corundum (alumina), complex formed by a copper interstitial and calcium on the aluminum site, charge +1, spin 1/2, about C1 symmetry, nucleus: O with 1 Cu at 1.91 Å and 4 Al at 1.91 to 2.10 Å, 1.91 Å from the atom with the most spin by PBEsol on HSE06 geometries => isotropic ¹⁷O hyperfine constant A_iso -32.1 MHz, ¹⁷O dipolar hyperfine coupling T (A∥ = a_iso + 2T) -17.8 MHz, ¹⁷O quadrupolar coupling constant CQ 2.59 MHz, Voronoi spin population of the atom 0.102 electrons
monoclinic hafnium oxide in P21/c, complex formed by niobium on the hafnium site and carbon on the oxygen site, charge -2, spin 1/2, on the O site with 4 Hf at a mean 2.20 Å, about C1 symmetry, nucleus: O with 2 Hf at 2.03 to 2.09 Å and 1 Nb at 2.10 Å, 2.1 Å from the atom with the most spin by HSE06 => isotropic ¹⁷O hyperfine constant A_iso 3.68 MHz, ¹⁷O dipolar hyperfine coupling T (A∥ = a_iso + 2T) -3.09 MHz, Voronoi spin population of the atom 0.038 electrons, integrated p spin density inside the atomic PAW sphere 0.005 electrons
monoclinic zirconia, complex formed by a vacancy on the oxygen sublattice and silicon on the zirconium site, charge +1, spin 1/2, on the O site with 3 Zr at a mean 2.09 Å, about C1 symmetry, nucleus: O with 3 Zr at 2.05 to 2.13 Å, 3.49 Å from the atom with the most spin by DD-PBE0 on HSE06 geometries (remark: this charge is never the stable one) => isotropic ¹⁷O hyperfine constant A_iso -9.07 MHz, ¹⁷O dipolar hyperfine coupling T (A∥ = a_iso + 2T) -3.53 MHz, ¹⁷O quadrupolar coupling constant CQ 0.75 MHz, Voronoi spin population of the atom 0.051 electrons
HZO in Pc, complex formed by tantalum on the hafnium site and strontium on the hafnium site, polar orthorhombic phase, Hf and Zr in alternate (001) planes, charge 0, spin 1/2, about C1 symmetry, nucleus: O with 1 Hf at 2.08 Å, 1 O at 2.08 Å, 1 Zr at 2.10 Å and 1 Sr at 2.33 Å, with the most spin by DD-PBE0 on HSE06 geometries (remark: this charge is never the stable one) => isotropic ¹⁷O hyperfine constant A_iso -51.0 MHz, ¹⁷O dipolar hyperfine coupling T (A∥ = a_iso + 2T) -94.5 MHz, ¹⁷O quadrupolar coupling constant CQ -9.73 MHz, Voronoi spin population of the atom 0.584 electrons